DFT results

r²SCAN gives TlSrPOS3 [No. 62] a mass per unit volume of 3.89 g cm⁻³, a signed distance to the hull of all other phases (positive above) of 80 meV/atom and an E_coh of 4.12 eV/atom. r²SCAN gives monoclinic Ba2BiSbO6 a mass per unit volume of 7.41 g cm⁻³, a signed distance to the hull of all other phases (positive above) of -42 meV/atom and an E_coh of 4.83 eV/atom. r2SCAN+rVV10 gives BaCrH3 [Pm-3m] a mass per unit volume of 4.78 g cm⁻³, a signed distance to the hull of all other phases (positive above) of 144 meV/atom, an E_coh of 2.92 eV/atom and a N(EF) of 0.19 per eV per atom. GGA-PBEsol predicts that intermetallic ThPa3Co4Sn4 [No. 121] has a mass per unit volume of 10.69 g cm⁻³ and a N(EF) of 0.69 per eV per atom. r2SCAN+rVV10 predicts that rubidium gold selenide (RbAuSe) [No. 63] has a mass per unit volume of 6.40 g cm⁻³, a signed distance to the hull of all other phases (positive above) of -43 meV/atom and an E_coh of 3.26 eV/atom. r²SCAN predicts that SrBi3Te4 [Pm-3m] has a mass per unit volume of 7.30 g cm⁻³, a signed distance to the hull of all other phases (positive above) of 153 meV/atom, an E_coh of 2.74 eV/atom and a N(EF) of 0.56 per eV per atom. r²SCAN gives yttrium palladium silicide (YPd2Si2) [No. 139] a mass per unit volume of 7.00 g cm⁻³, a signed distance to the hull of all other phases (positive above) of -70 meV/atom, an E_coh of 5.31 eV/atom and a N(EF) of 0.42 per eV per atom. r²SCAN gives intermetallic BaYbIn2Pb2 [No. 187] a mass per unit volume of 8.06 g cm⁻³, a signed distance to the hull of all other phases (positive above) of 36 meV/atom, an E_coh of 2.99 eV/atom and a N(EF) of 0.15 per eV per atom. r2SCAN+rVV10 predicts that Ac4SbTe7 [No. 115] has a mass per unit volume of 7.78 g cm⁻³, a signed distance to the hull of all other phases (positive above) of 7 meV/atom, an E_coh of 4.61 eV/atom and a N(EF) of 0.15 per eV per atom. r2SCAN+rVV10 gives palladium gallium germanide (PdGaGe) [No. 216] a mass per unit volume of 7.92 g cm⁻³, a signed distance to the hull of all other phases (positive above) of 124 meV/atom, an E_coh of 4.16 eV/atom and a N(EF) of 0.28 per eV per atom. GGA-PBEsol gives intermetallic La2ScRu [No. 62] a mass per unit volume of 6.75 g cm⁻³ and a N(EF) of 0.96 per eV per atom. r2SCAN+rVV10 gives Li6SiAs [P-6m2] a mass per unit volume of 1.85 g cm⁻³, an E_coh of 2.68 eV/atom and a N(EF) of 0.25 per eV per atom.